Crystal	System	Method	Remark	Result
vacant O site near the boundary between non-crystalline HfO2 and non-crystalline Al2O3	z = 3.0 Å into a-HfO2 (z = 0 at interface 1), bonding neighbors: 3 Hf	HSE06	one site in one model; this method missed its lab check	isotropic Hf-177 hyperfine coupling of the atom with the most spin (charge state +1) 125.3 MHz
initially clean monoclinic WO3(001) with 3.7 × 10¹⁴ O atoms per cm² replaced, each by 2 Cl atoms	reaction O(surface) + 2 HCl(g) → 2 Cl(surface) + H2O(g), simulation cell with a 1.08 nm² cross-section parallel to the surface	rev-vdW-DF2//r2SCAN+rVV10	not checked against measurements	mean reaction energy (from zero up to this coverage) -0.60 eV; mean reaction energy (from 2.8 per nm² up to this coverage) -0.90 eV
bare Mo(110)	Si atom (in C4H11NSi; bonded to 2 H and N, and to 3 Mo of the surface) of reacted SiH3(NEt2) (split into C4H11NSi (on Mo) and 2 × H (on Mo)), coverage 0.89 per nm²	RPBE ΔSCF on r2SCAN+rVV10 geometries	not checked against measurements; other products may be lower	core-level Si 2p3/2 binding-energy shift (relative to Si bonded to 3 H and N in gaseous SiH3(NEt2), after adding the adsorbate-free surface's work function) -1.93 eV
amorphous In-Ga-O with In:Ga = 1:5	In atom (with a share of the trapped electrons; neighbours O at 2.11, 2.13, 2.18, 2.42 and 2.43 Å; nearest metal Ga at 2.63 Å; 3.1 Å from the defect) at interstitial H (charge -1; as a hydroxyl; nearest metals Ga at 2.5 Å, Ga at 2.5 Å, Ga at 2.6 Å, Ga at 2.6 Å and Ga at 2.9 Å)	r²SCAN	not checked against measurements; a learned potential made the glass; metals trap two of the electrons, and in HSE06 such forms are almost never as stable as charge +1; includes a lasting rearrangement of the glass; without the cell's charged background, about 0.2 eV higher per unit of positive charge; with the core hole its sign may differ	initial-state In 1s binding-energy shift (relative to its element's mean in the defect-free film) -0.11 eV; initial-state In 1s binding-energy shift (relative to the same atom without the defect) -0.30 eV
tetragonal BMo	-	PBEsol + Boltzmann transport	the same calculation in r2SCAN missed its lab check	phonon-limited resistivity at 295 K (along a) 11.8 μΩ cm; phonon-limited resistivity at 295 K (along c) 15.7 μΩ cm; phonon-limited resistivity at 295 K (averaged over directions) 12.9 μΩ cm
reaction Al(EtCp)I2* → Al(EtCp)I* + I* on Al-terminated Ni2Al3(10-11)	-	RPBE//rev-vdW-DF2	-	energy of the transition state relative to the gas-phase reactant -1.19 eV
an extra Ru atom in amorphous TaN	relaxed from the largest voids, mean over sites	r²SCAN	this method missed its lab check; a learned potential made the glass; some hops end in hardly any well; an estimate, as the glass settled further at some sites; single hops understate the barrier to diffusion	solution energy at the easiest hop's saddle (against bulk Ru) 2.45 eV
transition state of the gas-phase ligand exchange Sn(N(CH3)2)4 + BH3 → SnH(N(CH3)2)3 + BH2N(CH3)2	along the singlet reaction coordinate	ωB97X-D3(BJ)	-	magnitude of the imaginary frequency 194 cm-1; Sn-B distance (additional bond between the two reactants) 2.72 Å; Sn-B Mayer bond order (additional bond between the two reactants) 0.21; total Hirshfeld charge on the first reactant's atoms 0.14 e